r²SCAN+rVV10 gives monoclinic Cd2Ge2P3As (#5) a mean electron mass of 0.08 electron masses.
OFR2 predicts that monoclinic OsBiSe (osmium bismuth selenide) (#14) has a calculated band gap of 0.58 eV.
PET-OMat-S (machine-learned potential) predicts that monoclinic NbTa3As4Se4 (#5) has a volume of 19.1 Å³ per atom.
PET-MAD-S 1.6 (machine-learned potential) predicts that triclinic Sb3SeS2 (#1) (remark: doubtful: it includes the strain energy of another functional's geometry) has an energy of mixing from SbSe and SbS in the Imm2 structure of 2.497 meV/atom.
SG4 gives the (11-20) face of rhombohedral Ga4InAs3Sb2 (#160) (8.4 Å slab) an ionization potential of 4.66 eV.
r²SCAN predicts that a neutral Al vacancy (next to 9 Al, 1 Co and 4 Ru) in RuCo3CuAl3 (P4mm) (32-atom cell, from the pure elements) has a defect formation energy of 2.86 eV.
LDA predicts that rhombohedral intermetallic Sr4Pt2Pd (#166) has a density of states within about 0.4 eV of the Fermi level of 0.328 states/eV per atom.
r²SCAN gives a neutral vacant Cr site in rhombohedral intermetallic Hf2Cr3Mn (#166) (24-atom supercell, elemental reference states) a defect formation energy of 3.28 eV.